Simulation summary

compound & symmetry & case & method & remark & result \\
\hline
one additional La atom in an H-free amorphous SiOC network with 9% C & - & charge state +3, averaged over the lowest-energy site in each cell & DFT (r2SCAN) & the glass is a bond-switching model & QB(La) 2.32 e; total magnetization 0 μ_B \\
w-AlN:Lu with Lu at 33.3% of cation sites & - & (0001) growth plane, 0% biaxial strain, one quasi-random Al₃₂Lu₁₆N₄₈ simulation cell, free of domain walls & r²SCAN+rVV10 & not checked against measurements & elastic stiffness constant C11 284 GPa; elastic stiffness constant C12 139 GPa; elastic stiffness constant C13 128 GPa; elastic stiffness constant C33 228 GPa; elastic stiffness constant C44 89 GPa \\
amorphous Ga2O3 & - & Ga atom (with a share of the trapped electrons; neighbours O at 1.90, 1.90 and 1.93 Å; nearest metal Ga at 2.60 Å; 1.36 Å from the defect) at an O vacancy (charge 0; the missing O was bonded to 3 Ga; nearest metals Ga at 1.4 Å, Ga at 1.6 Å, Ga at 2.1 Å, Ga at 3.0 Å and Ga at 3.4 Å) & HSE06 on r²SCAN geometries & such values missed their lab check; a learned potential made the glass & ⁷¹Ga C_Q -19.3 MHz; quadrupolar asymmetry parameter ηQ 0.76 \\
gaseous ZrHF2⁺ & - & singlet, cation of: difluorohydridozirconium & ωB97X-D3(BJ) & - & ω_1 (harmonic, 6 modes in ascending order) 170 1/cm; ω_2 (harmonic, 6 modes in ascending order) 366 1/cm; ω_3 (harmonic, 6 modes in ascending order) 532 1/cm; ω_4 (harmonic, 6 modes in ascending order) 772 1/cm; ω_5 (harmonic, 6 modes in ascending order) 776 1/cm; ω_6 (harmonic, 6 modes in ascending order) 1886 1/cm \\
CaMgSi₂O₆ in the amorphous state & - & reaction Si-O + H2O → Si-OH + H-O of one molecule with one Si-O bond, TS for attack on Si with 5 O ligands, at one bond of length 1.7 Å selected for a low transition state, leaving O attached to 2 Si at 126° relative to the bond & r²SCAN+rVV10 & a learned potential made the glass; other bonds change too & partial charge of the attacked silicon from Bader analysis 3.24 e; Bader charge on the leaving O atom -1.55 e; partial charge (Bader) on the molecule's O -1.38 e; atoms-in-molecules (AIM) net charge of the transferred hydrogen 0.64 e \\
ZnO (space group P6_3mc) doped with 8.8×10²⁰ cm⁻³ of Si replacing 2.08% of the Zn atoms & - & non-SOC calculation, ordered array of neutral impurities, host at its undoped r2SCAN lattice constants & TASK on r²SCAN geometries & not checked against measurements & free electrons per dopant 2 \\
an isolated pair of neutral Ga and Br atoms & - & lowest electronic state found, relative to the separate atoms & scalar-relativistic PBE0 & not checked against measurements & pair interaction energy at an interatomic distance of 0.6 Å 972.7 eV; pair interaction energy at an interatomic distance of 0.7 Å 554.5 eV; pair interaction energy at an interatomic distance of 0.8 Å 314.2 eV; pair interaction energy at an interatomic distance of 0.9 Å 187.0 eV; pair interaction energy at an interatomic distance of 1 Å 116.1 eV; pair interaction energy at an interatomic distance of 1.1 Å 73.88 eV \\
amorphous In-Ga-Zn-O (In:Ga:Zn = 3:1:2) & - & In atom (bonded to 5 O; to 6 O without the defect; 2.48 Å from the defect) at an O vacancy (charge +2; the missing O was bonded to 3 In and 1 Zn; nearest metals In at 2.4 Å, In at 2.5 Å, In at 2.6 Å, Zn at 2.8 Å and In at 3.5 Å) & LAK on r²SCAN geometries & such values missed their lab check, which had only other elements; a learned potential made the glass & C_Q (e²qQ/h) of ¹¹⁵In -131 MHz \\
reaction Pt(CH3)3(Cp)* → Pt(CH2)(CH3)2(Cp)* + H* on Si-terminated PtSi(011) (axes b < a < c) & - & - & harmonic transition-state theory on r²SCAN+rVV10//rev-vdW-DF2 & the same calculation in rev-vdW-DF2 missed its lab check on barriers & lg(k_fwd/s⁻¹) at 200 °C 0.9; lg(k_fwd/s⁻¹) at 300 °C 2.8; lg(k_fwd/s⁻¹) at 400 °C 4.2; log10 of the site-normalized backward rate constant in s⁻¹ at unit coverages, 300 °C -19.6; log10 γ at 300 °C, γ = reaction probability per gas-surface collision -6.2 \\
Ru(0001) with 1 ML of H in fcc sites & - & C atom (in C4HF6; bonded to H and 2 C, and to Ru of the surface) of reacted hexafluorobutadiene (turned into C4HF6 (with H from the slab, on Ru)), 0.99 nm⁻² coverage & r²SCAN+rVV10 & other products may be lower & r(C-H) 1.09 Å; shortest C–C bond length 1.46 Å; longest C-C bond distance 1.52 Å; distance from adsorbate C to the bonded surface Ru atom 2.25 Å; vertical offset Δz from the highest non-H atom of the pre-adsorption surface 2.4 Å \\
cubic C & Fd-3m, no. 227 & nickel interstitial defect & hybrid DFT (HSE06) & a lower state may be missing; this method missed its lab check on levels & ZPL energy for electron capture by the +1 charge state 4.73 eV; Franck–Condon shift for electron capture at charge +1 0.55 eV; mean phonon energy Eph for capture of an electron by the +1 charge state 45 meV; HR factor S, lower limit (e⁻ capture, charge state +1) 12.4; classical nonradiative multiphonon (NMP) barrier for electron capture in charge state +1 7.88 eV; luminescence peak if a centre of charge +1 captures an electron radiatively 4.18 eV \\
aqueous equilibrium [Cu(C3H2O4)(H2O)2]⁻ ⇌ [Cu(C3H2O4)(OH)]²⁻ + H2O + H⁺ & - & ligand, in any protonation state: malonate & r²SCAN-D4/SMD//B3LYP-D4 with no outer waters and a literature proton hydration energy & the same calculation in ωB97M-V/SMD missed its lab check; the method's mean absolute error on like measurements is 4.0 log units & dissociation constant (pKa, 25 °C) 9.1 \\